Formula & System & Method & Remark & Result \\
\hline
amorphous In-Ga-Zn oxide (In:Ga:Zn = 1:1:2) & Zn atom (bonded to 4 O; 2.77 Å from the defect) at an O vacancy holding two H (charge +2; as one H on metal and a hydroxyl; the missing O was bonded to 1 Ga and 2 Zn; nearest metals Ga at 1.9 Å, Zn at 2.0 Å, Zn at 2.5 Å, Ga at 3.3 Å and Zn at 3.4 Å) & LAK on r²SCAN geometries & such values missed their lab check; a learned potential made the glass & C_Q(⁶⁷Zn) 29.9 MHz \\
Ge–N bond scission in GeF3-NH2 (oxidized Ge nitride surface cluster) by aqueous H2O2 with retention of the O–O bond & 3 added explicit waters, c(etchant) = 1 mol/L, along the associative path & r²SCAN-D4/SMD//B3LYP-D4 & this method missed its lab check; the change with temperature is unreliable & log10 of the per-bond transition state theory rate in s⁻¹ at 80 °C in 1 M etchant 1.2 \\
the reactant complex of the gas-phase oxidative addition RuCl4 + N2H4 → Ru(NH2)2Cl4 & singlet & ωB97X-D3(BJ) & a ground state's spin is unsure; spin-contaminated & ΔS(298 K, 1 bar) relative to separated reactants -164.1 J/(mol K) \\
wurtzite AlN with Zr on 6.25% of the cation sites and compensating vacancies on 2.08% of the cation sites & (0001) film at +1% biaxial strain, one quasi-random Al44Zr3N48 cell, uniform polarization reversal through the layered hexagonal structure & r2SCAN meta-GGA & not checked against measurements & transition-state energy for polarization switching, relative to the initial polar state 270.9 meV per formula unit; energy difference between the reversed and initial states at fixed dopant positions 0.1 meV per formula unit; spontaneous polarization Ps (half the switched charge along c) 120.6 μC/cm2 \\